DFT results

- orthorhombic La6NbNi (Imma, no. 74): r2SCAN meta-GGA highest magnetic moment on any atom 0.12 Bohr magnetons, magnetic polarization J 0.01 T, unsigned degree of spin polarisation at EF 3 %, lowest energy among non-FM spin configurations, referenced to FM 41 meV per magnetic atom
- monoclinic CaNiN2 (C2/m, no. 12): r2SCAN meta-GGA (remark: the magnetic order is undecided) highest magnetic moment on any atom 0.28 Bohr magnetons, magnetic polarization J 0.00 T, unsigned degree of spin polarisation at EF 0.00 %, lowest energy among non-FM spin configurations, referenced to FM -2 meV per magnetic atom
- Sr3YFeN4 (P-6c2): r2SCAN meta-GGA highest magnetic moment on any atom 1.49 Bohr magnetons, magnetic polarization J 0.17 T, unsigned degree of spin polarisation at EF 50 %, lowest energy among non-FM spin configurations, referenced to FM 8 meV per magnetic atom
- FeV(BO3)2 (R-3): r2SCAN+U highest magnetic moment on any atom 4.06 Bohr magnetons, magnetic polarization J 0.39 T, lowest energy among non-FM spin configurations, referenced to FM -65 meV per magnetic atom